CrMoN2 (P63/mmc) by r2SCAN => mean atomic volume 9.5 Å3/atom
BaZr4(AsO4)6 (R-3) by r2SCAN => mean atomic volume 16.3 Å3/atom
SrRh2SnBi (P4/nmm) by r2SCAN => mean atomic volume 22.9 Å3/atom
Ba2AgAu (Pmc21) by r2SCAN => mean atomic volume 34.7 Å3/atom
TiTaSi2P2 (P4mm) by r2SCAN => mean atomic volume 14.9 Å3/atom
Mg3Ta2Al18 (Fd-3m) by r2SCAN => mean atomic volume 17.3 Å3/atom
CaTeO3·H2O (P21/c) by r2SCAN+rVV10 => mean atomic volume 12.3 Å3/atom
Sr2HgBiP (P21/m) by r2SCAN+rVV10 => mean atomic volume 32.3 Å3/atom